Simulation summary

ωB97M-V/C-PCM//B3LYP-D4 gives the aqueous oxidation of the Si-Si bond of SiF3-SiH3 (a cluster model of silicon) by H2O2 (3 further explicit waters, etchant at 1 mol/L, multistep oxidation) (remark: this method missed its lab check) a maximum Gibbs energy rise from the reactants or any minimum to a later transition state at 25 °C of 73.1 kJ mol⁻¹ and a log10 of the reaction rate per bond in 1/s from the Eyring equation at 25 °C with 1 M etchant of 0.0. r2SCAN-D4//ωB97X-D3(BJ) gives the gas-phase silylation SiH2Cl2 + SiHCl3 → SiHCl2SiCl3 + H2 (remark: not checked against measurements) an enthalpy of the singlet transition state relative to the separated reactants at 298 K of 249.3 kJ mol⁻¹.